compound & symmetry & functional & L* & color coordinate a* & CIELAB b* & CIELAB chroma C* \\
\hline
Al5La10Br4 & I4/mcm & r2SCAN+rVV10 & 78 & -1 & 2 & 2 \\
Cr3WV4 & Pmmm & r2SCAN meta-GGA & 79 & 0.00 & -2 & 2 \\
BaPt6B3 & P1 & r2SCAN meta-GGA & 75 & 1 & 4 & 4 \\
SnGaRh3Ca & P-6m2 & r2SCAN meta-GGA & 84 & 0.00 & 11 & 11 \\
CuNiScSi2 & I-4m2 & r2SCAN meta-GGA & 72 & 2 & 0.00 & 2 \\
Pt6CoTi & P4/mmm & r2SCAN meta-GGA & 85 & -1 & -2 & 2 \\
ZnPtNi2 & I4/mmm & r2SCAN meta-GGA & 85 & -1 & 5 & 5 \\
SnIn2Ba & P2_1/m & r2SCAN meta-GGA & 79 & 1 & -1 & 1 \\